First-principles data

[optB88-vdW//r²SCAN+rVV10] methylated amorphous SiO2 (a model of SiOCH), with 2.8 Si-CH3 and 1.4 OH per nm², reaction BuCCH → C6H9* + H* (by C-H scission, opening one of the surface's Si-O bonds; BuCCH = 1-hexyne), 1.45 nm² cell (remark: r2SCAN+rVV10 missed its lab check on barriers; one patch of a glass that a learned potential made; the slab may have a lower form): activation barrier (from the adsorbed state) = 2.57 eV, transition-state energy (relative to the separated reactants) = 1.59 eV
[LAK on r²SCAN geometries] amorphous InGaZnO_x (In/Ga/Zn molar ratio 1/3/6), Ga atom (bonded to 4 O at 1.82 to 1.89 Å), defect-free, quenched sample 1 (remark: such values missed their lab check; a learned potential made the glass; the sign means little, as η is near 1): quadrupole coupling C_Q of ⁷¹Ga = 22.3 MHz
[PBEsol ΔSCF on r²SCAN+rVV10 geometries] hydroxylated α-Al2O3(0001), with 15.3 bridging OH per nm², surface Al atom (bonded to 5 O; 1.4 Å below the adsorbate-free surface's top heavy atom) beside intact adsorbed PF5, coverage 0.73 per nm² (remark: its lab check passed, but had no case like this; its calibration, in a metal, may not carry over; at best metastable, as a reacted form is lower; a bond of the surface opens): core-level Al 2p3/2 binding energy (from the vacuum level of the adsorbate-free surface, calibrated to one measured line) = 77.83 eV
[optB88-vdW//rev-vdW-DF2] H2O adsorbed on Mo(110) with an F precoverage of 10.7 nm⁻², 1.12 nm² cell (remark: the same calculation in rev-vdW-DF2 missed its lab check on clean surfaces; the layer has a lower arrangement that the search missed): adsorption energy (negative if bound) = -1.00 eV, change in adsorption energy from the clean surface (positive if weaker) = -0.31 eV
[BEEF-vdW on rev-vdW-DF2 geometries] bare Co(0001), ordered monolayer of the alkyne C6H10 (R-C≡CH → RCC* + ½ H2, R = butyl), 4.76 molecules per nm², 1 per cell (remark: this kind of calculation missed its lab check; such changes were mostly too negative): change in work function on coating = -1.18 eV
[DD-PBE0 on HSE06 geometries] bixbyite In2O3, substitutional Ca impurity at the In site (Ca_In), charge +1, spin 1, on the In site with 6 O at a mean 2.18 Å, about Ci symmetry, nucleus: In with 6 O at 2.14 to 2.20 Å, 2.15 Å from the atom with the most spin, mean of 2 alike (remark: a lower, rearranged state exists; the isotropic part lacks core polarization): isotropic ¹¹⁵In hyperfine coupling a = -76.8 MHz, axial ¹¹⁵In hyperfine coupling b (A∥ = a + 2b) = -1.97 MHz
[DFT-r2SCAN] orthorhombic TiSi2 (space group Cmcm, #63), isolated [100] wire in vacuum, 0.55 nm in diameter,, 6 atoms per repeat, as Ti2Si4, 300 K, current along the wire (remark: not checked against measurements; magnetic here, unlike the bulk, perhaps spuriously): ballistic conductance (Fermi level shifted by -0.2 eV) = 2.51 G₀, ballistic conductance (Fermi level shifted by -0.1 eV) = 1.54 G₀, ballistic conductance (Fermi level shifted by +0.1 eV) = 1.58 G₀, ballistic conductance (Fermi level shifted by +0.2 eV) = 1.49 G₀
[DFT-r2SCAN] a-InGaZnO4 model prepared by cooling at 270 K/ps, O atom (bonded to 2 In and 1 Zn; 3.18 Å from the defect) at an O vacancy (charge 0; the missing O was bonded to 1 In and 2 Zn; nearest metals Zn at 1.4 Å, In at 1.7 Å, Zn at 1.8 Å, In at 3.2 Å and Zn at 3.5 Å) (remark: not checked against measurements; a learned potential made the glass; the structure isn't a minimum in HSE06; with the core hole its sign may differ): initial-state O 1s binding-energy shift (relative to its element's mean in the defect-free film) = -0.07 eV, initial-state O 1s binding-energy shift (relative to the same atom without the defect) = 0.07 eV
[r²SCAN+rVV10] clean Si(001)-2×1, with its top layer of Ge, reaction Pb (adatom) + Ge (top layer) → Pb (top layer) + Ge (adatom) (incorporation of an adatom), 2.36 nm² cell: mean length of the Pb atom's bonds to the host (as an adatom) = 2.87 Å, mean length of the Pb atom's bonds to the host (in the top layer) = 2.79 Å
[r²SCAN+rVV10] w-ZnO:Ca with Ca at 41.7% of cation sites, stress-free, one quasi-random Zn28Ca20O48 cell, single domain: clamped-ion piezoelectric constant e33 = -0.39 C/m², internal-strain part of the piezoelectric constant e33 = 2.73 C/m², clamped-ion elastic constant C33 = 212 GPa
[DFT-r2SCAN] amorphous Ga-Zn-O with Ga:Zn = 1:2, Ga atom (neighbours O at 1.80, 1.85, 1.86 and 1.87 Å; nearest metal Zn at 2.72 Å), defect-free, quenched sample 2 (remark: not checked against measurements; a learned potential made the glass): initial-state Ga 1s binding-energy shift (relative to its element's mean in the defect-free film) = -0.63 eV
[r²SCAN+rVV10] fluorine-terminated m-HfO2(-111) with a F surface density of 18.3 nm⁻², reaction Hf* + F* + HNMe2(g) → Hf(NMe2)* + HF(g) at a top Hf atom (originally bonded to already come out onto the surface, 6.3 Å from its site, and has 6 F), in a rebuilt form of the surface, 1.31 nm² cell (remark: not checked against measurements; the surface has many rebuilt forms, and lower ones may exist; the surface is metastable, as it has a lower form): reaction energy of the ligand's uptake = 0.95 eV